Simulation summary

Bi<sub>3</sub>SbSe<sub>6</sub>, isolated sheet / HSE06@PBE / electron affinity: 4.80 eV